Simulation summary

According to DFT (LDA), Pt2CuGa(100) surface in I4/mmm (t_film = 7.9 Å) (remark: doubtful: it includes the strain energy of another functional's geometry) has a γ_surf of 2.26 J m⁻².

At the r2SCAN+D3(BJ) level, Ag_Sn in D019 Ti3Sn (16.7% Ag-doped) (remark: doubtful: the average over energy may be far from the value at the Fermi level itself, and can even change the other way) shows an electronic DOS in a window of about ±0.4 eV centered on the Fermi energy of 1.043 states/eV per atom.

At the r2SCAN+SOC level, BaSrIrGa(11-20) surface in R3m (t_film = 6.5 Å) shows a WF of 2.62 eV.

According to DFT-HSE06, the (10-10) surface of YAgAl in P-62m (18.6 Å film) has an electronic DOS in a window of about ±0.2 eV centered on the Fermi energy of 0.561 states/eV per atom.

At the DFT-HSE06 level, ScTi2Ga4 in I4/mmm shows a calculated band gap of 0.00 eV.

According to MS0, v_Sb (q = 0) in AgCu2SbTe4 in I-42m (pure-element reservoirs, 40-atom supercell) (remark: doubtful: it includes the strain energy of another functional's geometry) has a defect formation energy of 1.98 eV.

According to DFT-PBEsol, Hf_Cu in orthorhombic SrCuO2 (1/8 substitution) has a substitution energy of -4.78 eV.

At the MACE-MPA-0 (machine-learned potential) level, the (100) surface of Y4Ga2O in I4/mmm (11.2 Å film) shows a γ_surf of 0.94 J m⁻².

At the DFT-r2SCAN level, Cd_Zn (site 4 of 4) in Hg3Zn4Te7 in Cm (1/12 substitution) shows a substitution energy of -0.06 eV.

At the DFT-HSE06 level, In substituting for Si (13-fold site) in Zr5Si4 in P63/mcm (1 in 16) shows an electronic DOS in a window of about ±0.4 eV centered on the Fermi energy of 0.429 states/eV per atom.

According to DFT-HSE06, ordered In0.625Ga0.375P0.375As0.625 in Pmm2 has a calculated largest Eg near the Fermi energy of 0.847 eV and a calculated E_gap (HOMO-LUMO) of 0.847 eV.

At the HSEsol level, KHBr2(11-20) surface in P63/mmc (t_film = 5.1 Å) shows a calculated band gap of 5.91 eV.

At the DFT (LDA) level, v_Nb (q = 0) in Sr3Nb2O7 in I4/mmm (pure-element reservoirs, 24-atom supercell) (remark: doubtful: it includes the strain energy of another functional's geometry) shows a defect formation energy of 6.67 eV.

At the DFT-HSE06 level, the (010) surface of In5As2Sb3 in Imm2 (11.2 Å film) shows a VBM depth below vacuum of 5.04 eV.

According to r2SCAN+rVV10, SrMgLaIn in F-43m has a mean atomic volume of 32.1 Å³ per atom.

At the DFT-r2SCAN level, Ag_Ba (q = 0) in BaAgO2 in P4/mmm (pure-element reservoirs, 32-atom supercell) shows a defect formation energy of 7.18 eV.